Y$_3$Zn$_2$In (space group P4/mmm)
functional: GGA-PBEsol
heat of formation: -0.4 eV per atom